DFT results

Within r²SCAN+U, monoclinic NiVP2O8 in P21/m, No. 11 is found to have an isochoric specific heat at 298 K of 0.644 J/(g K).
Within DFT (r2SCAN), monoclinic YKRb2F6 is found to have a rms displacement along one axis at 0 K (Rb) of 0.057 Å, a rms displacement along one axis at 0 K (K) of 0.059 Å, a rms displacement along one axis at 0 K (Y) of 0.042 Å and a rms displacement along one axis at 0 K (F) of 0.080 Å.
tetragonal Zn4TeSe2S in I-42m, No. 121 was studied in hybrid DFT (HSE06), where its electronic permittivity equals 6.20, its refractive index equals 2.49, its birefringence equals 0.010, its reflectance below the gap equals 0.182 and its electronic polarisability equals 28.1 Å³ per formula unit.
Cu2CoSnS4 in I-42m was studied in DFT (r2SCAN), where its vibrational free energy (50 K) equals 37 meV/atom, its vibrational free energy (100 K) equals 34 meV/atom, its vibrational free energy (200 K) equals 17 meV/atom, its vibrational free energy (298 K) equals -11 meV/atom, its vibrational free energy (600 K) equals -135 meV/atom and its vibrational free energy (1000 K) equals -360 meV/atom.
Within DFT (r2SCAN), Na6O(SO4)2 in Fm-3m is found to have a strongest infrared line of 1132 cm-1, a strongest infrared line's intensity of 3818 km/mol, a total infrared intensity of 6011 km/mol and a highest polar longitudinal frequency of 1191 cm-1.
Within PBEsol + SOC, Zr2SbP in P63/mmc is found to have a resistivity at 300 K (a) of 29 μΩ cm and a resistivity at 300 K (c) of 34 μΩ cm.
Hole carriers in cubic ordered InAs0.75P0.25 in P-43m, No. 215 was studied in HSE06 + SOC, where its highest power factor over relaxation time (300 K) equals 7.6 ×10¹⁰ W/(m K² s), its highest power factor over relaxation time (600 K) equals 28 ×10¹⁰ W/(m K² s) and its highest power factor over relaxation time (900 K) equals 57 ×10¹⁰ W/(m K² s).
monoclinic Ga2Te5 in Cc, No. 9 was studied in r²SCAN and r²SCAN+rVV10, where its static permittivity equals 38.